DFT results

| Compound | Symmetry | Theory | Result |
|---|---|---|---|
| CoCuTeO6 | No. 7 | HSE06 | largest unsigned sphere-projected magnetic moment among copper sites 1.15 μB; largest unsigned sphere-projected magnetic moment among oxygen sites 0.12 μB |
| fenaksite (FeNaKSi4O10) | - | HSE06 | calculated band gap 3.19 eV |